Computed values

compound & space group & system & functional & remark & result \\
\hline
trigonal TiTa$_2$V$_3$C$_3$ & No. 156 & vanadium-site iron (site 1 of 3), 1 out of 12 & PBEsol & - & substitution energy 0.73 eV \\
Mg2YAu2 & I4/mmm & (100) surface, 4.0 Å film & HSE06 & - & work function 3.69 eV \\
L12 NbRu$_3$ & - & niobium-site manganese, 1 out of 8 & PBEsol & - & density of states within about 0.4 eV of the Fermi level 1.057 states/eV per atom; spin polarisation near the Fermi level 0.85 %; largest spin moment on one atom 0.860 μB \\
tetragonal PtCu$_3$ & No. 139 & copper-site lithium (site 2 of 2), 1 out of 24 & HSE12s & - & density of states within about 0.4 eV of the Fermi level 0.226 states/eV per atom \\
hexagonal Sc$_3$Ga & No. 194 & (0001) slab, 9.8-Å-thick slab & r2SCAN+SOC & - & surface energy 1.30 J/m2 \\
hexagonal TiAl$_2$ & No. 194 & titanium-site vanadium, 1 out of 12 & r²SCAN & - & lattice constant a 5.102 Å; lattice constant c 8.358 Å; mean distance from the doped site to its 16 nearest neighbours 3.010 Å; change in volume per atom -0.685 % \\
triclinic Zr$_7$As$_4$ & No. 2 & neutral native arsenic interstitial, supercell of 44 atoms & HSE12s & doubtful: the average over energy may be far from the value at the Fermi level itself, and can even change the other way & density of states within about 0.4 eV of the Fermi level 0.484 states/eV per atom \\
triclinic CuZn$_3$InS$_5$ & No. 1 & sulfur-site chlorine (site 2 of 10), doped with 10% chlorine & r2SCAN+D3(BJ)-ATM & doubtful: the moment doesn't fit the electron count, so bands are partly filled on this k-mesh & net spin moment of the cell 0.889 μB; largest spin moment on one atom 0.221 μB \\
trigonal NbW$_3$S$_5$Se$_3$ & No. 156 & neutral vacancy on the sulfur sublattice (site 2 of 5), supercell of 36 atoms & GFN1-xTB (tight binding) & - & density of states within about 0.4 eV of the Fermi level 0.287 states/eV per atom \\
monoclinic Cu$_5$Sb & No. 12 & (010) slab, 7.5-Å-thick slab & r²SCAN & - & mean distance to the nearest neighbour 2.490 Å; distance between the film's outermost nuclei 6.239 Å; shortest distance between two atoms 2.442 Å \\
orthorhombic Zr$_2$TaNb$_3$N$_2$ & No. 74 & - & PET-OMat-S (machine-learned potential) & - & transverse speed of sound in a polycrystal 2.598 km/s; elastic Debye temperature 348.6 K \\
tetragonal Mg$_4$PdAl & No. 97 & (100) slab, 10.1-Å-thick slab & EAM (force field) & - & surface energy 0.63 J/m2 \\